reaction Al(CH3CH(CH2)CH3)F2* → AlF2* + CH3CH(CH2)CH3* on D023-ZrAl3(110) / non-spin-polarized r²SCAN+rVV10//rev-vdW-DF2 (remark: the same calculation in rev-vdW-DF2 missed its lab check; these minima needn't be the lowest) / forward barrier height from the neighbouring reactant-side minimum to the transition state: 0.054 eV / barrier of the reverse reaction from the nearest minimum on the product side of the transition state: 0.040 eV
splitting of CH₃N(CH₂)CH₂* into CH₃N(CH)CH₂* and H* on the Ni₂Al₃(10-11) facet / non-spin-polarized r²SCAN+rVV10//rev-vdW-DF2 (remark: the same calculation in rev-vdW-DF2 missed its lab check; these minima needn't be the lowest) / forward barrier height from the neighbouring reactant-side minimum to the transition state: 0.387 eV / barrier of the reverse reaction from the nearest minimum on the product side of the transition state: 0.209 eV
reaction MoBr4* → MoBr3* + Br* on β-Mo2N(001) / non-spin-polarized r²SCAN+rVV10//rev-vdW-DF2 (remark: the same calculation in rev-vdW-DF2 missed its lab check; these minima needn't be the lowest) / forward barrier height from the neighbouring reactant-side minimum to the transition state: 0.054 eV / barrier of the reverse reaction from the nearest minimum on the product side of the transition state: 0.348 eV